First-principles data

tetragonal AgCuGeS4Zn (space group I-4, No. 82)
functional: DFT (PBEsol)
minimum optical phonon frequency ω_min at the Γ point (imaginary modes negative): 57.67 cm^-1

cubic InO6Sr2Ta (space group Fm-3m, No. 225)
functional: r2SCAN meta-GGA
minimum optical phonon frequency ω_min at the Γ point (imaginary modes negative): -168.3 cm^-1